[r²SCAN+rVV10] BaZrO₃(100) covered by YPt₃(100): shortest distance across = 2.62 Å, interface dipole = 0.931 eV